Calculated properties

Formula  Symmetry  Functional  Result  observed
CuPS  Pnma, #62  r2SCAN  crystallographic density D$_{x}$ 4.05 g/cm3; energy relative to the most stable decomposition products 3 meV/atom; E$_{coh}$ per atom 3.71 eV per atom; DOS at the Fermi level 0.04 per eV per atom  -
zincblende beryllium telluride  -  r2SCAN  crystallographic density D$_{x}$ 4.99 g/cm3; energy relative to the most stable decomposition products -469 meV/atom  density 5.09 g/cm³ (zincblende, calculated density)
MgCa$_{4}$Sr$_{5}$Te$_{10}$  R3m, #160  r2SCAN  crystallographic density D$_{x}$ 4.46 g/cm3; energy relative to the most stable decomposition products 45 meV/atom; E$_{coh}$ per atom 3.94 eV per atom  -
Sc$_{2}$TmLaO$_{6}$  Pmc2$_{1}$, #26  r2SCAN  crystallographic density D$_{x}$ 6.50 g/cm3  -
PdRb$_{4}$  P$\bar{3}$m1, #164  r2SCAN+rVV10  crystallographic density D$_{x}$ 1.97 g/cm3; energy relative to the most stable decomposition products 97 meV/atom; E$_{coh}$ per atom 1.46 eV per atom  -
Na2CdGeSe4  I-4  r2SCAN+rVV10  crystallographic density D$_{x}$ 4.10 g/cm3; energy relative to the most stable decomposition products 27 meV/atom; E$_{coh}$ per atom 3.13 eV per atom  -
FeMnSi$_{4}$  P4/mmm, #123  r2SCAN  crystallographic density D$_{x}$ 4.93 g/cm3; energy relative to the most stable decomposition products 61 meV/atom; E$_{coh}$ per atom 4.63 eV per atom; DOS at the Fermi level 0.34 per eV per atom  -
CdP2  I4122  r2SCAN  crystallographic density D$_{x}$ 4.30 g/cm3; energy relative to the most stable decomposition products 20 meV/atom; E$_{coh}$ per atom 2.80 eV per atom  CdP2 (α, Pna21): density 4.18 g/cm³ (single crystal, X-ray)
TaTiLaO$_{6}$  P312, #149  r2SCAN  crystallographic density D$_{x}$ 6.32 g/cm3; energy relative to the most stable decomposition products 21 meV/atom; E$_{coh}$ per atom 7.19 eV per atom  -
SnOs$_{2}$RuW$_{3}$Ta$_{2}$Ti  P4/nmm, #129  r2SCANh  crystallographic density D$_{x}$ 16.38 g/cm3; energy relative to the most stable decomposition products 34 meV/atom  -
Hf$_{3}$Si  I$\bar{4}$, #82  r2SCAN  crystallographic density D$_{x}$ 11.79 g/cm3; energy relative to the most stable decomposition products 54 meV/atom; E$_{coh}$ per atom 6.48 eV per atom; DOS at the Fermi level 0.92 per eV per atom  -
TiTeO$_{4}$  Pna2$_{1}$, #33  r2SCAN  crystallographic density D$_{x}$ 5.50 g/cm3; energy relative to the most stable decomposition products 105 meV/atom; E$_{coh}$ per atom 5.15 eV per atom  -
Y$_{3}$SiSe$_{2}$  Immm, #71  r2SCAN  crystallographic density D$_{x}$ 5.12 g/cm3; energy relative to the most stable decomposition products -9 meV/atom; E$_{coh}$ per atom 5.44 eV per atom; DOS at the Fermi level 0.28 per eV per atom  -
PbBa$_{2}$RaTe$_{4}$  Cmmm, #65  r2SCAN  crystallographic density D$_{x}$ 5.93 g/cm3; energy relative to the most stable decomposition products 26 meV/atom; E$_{coh}$ per atom 3.84 eV per atom  -
MgCr2O4  Fd-3m  r2SCAN  crystallographic density D$_{x}$ 4.42 g/cm3; energy relative to the most stable decomposition products -48 meV/atom; E$_{coh}$ per atom 5.50 eV per atom  density 4.414 g/cm³ (magnesiochromite)
Mo8O15N  P1  r2SCAN  crystallographic density D$_{x}$ 6.44 g/cm3; energy relative to the most stable decomposition products 15 meV/atom; E$_{coh}$ per atom 5.84 eV per atom; DOS at the Fermi level 0.28 per eV per atom  -
YTlTe$_{2}$  R$\bar{3}$m, #166  r2SCAN  crystallographic density D$_{x}$ 6.51 g/cm3; energy relative to the most stable decomposition products -58 meV/atom; E$_{coh}$ per atom 3.95 eV per atom  density 6.49 g/cm³ (α-NaFeO2 type, X-ray density)
Hf2B2C  P63/mmc  r2SCAN  crystallographic density D$_{x}$ 11.85 g/cm3; energy relative to the most stable decomposition products 45 meV/atom; E$_{coh}$ per atom 7.61 eV per atom; DOS at the Fermi level 0.09 per eV per atom  -
Ga$_{4}$NiCu$_{9}$Li$_{2}$S$_{16}$  P$\bar{4}$2m, #111  r2SCAN  crystallographic density D$_{x}$ 4.11 g/cm3; energy relative to the most stable decomposition products 28 meV/atom; E$_{coh}$ per atom 3.79 eV per atom; DOS at the Fermi level 0.48 per eV per atom  -
Cd3I5Cl  P31m  rev-vdW-DF2  crystallographic density D$_{x}$ 5.39 g/cm3; energy relative to the most stable decomposition products 11 meV/atom  -
LaTl$_{2}$KS$_{3}$  P2$_{1}$/m, #11  r2SCAN+rVV10  crystallographic density D$_{x}$ 5.24 g/cm3; energy relative to the most stable decomposition products 24 meV/atom; E$_{coh}$ per atom 4.13 eV per atom  -
Cs2Rb2Se  R-3m  r2SCAN  crystallographic density D$_{x}$ 2.49 g/cm3; energy relative to the most stable decomposition products 73 meV/atom; E$_{coh}$ per atom 1.78 eV per atom; DOS at the Fermi level 0.68 per eV per atom  -
Mo$_{2}$Tm$_{2}$O$_{7}$  Cmc2$_{1}$, #36  r2SCAN+U  crystallographic density D$_{x}$ 7.70 g/cm3; energy relative to the most stable decomposition products 185 meV/atom  -
Ni3InGa2  P6/mmm  r2SCAN  crystallographic density D$_{x}$ 8.06 g/cm3; energy relative to the most stable decomposition products -1 meV/atom; E$_{coh}$ per atom 4.02 eV per atom; DOS at the Fermi level 0.45 per eV per atom  -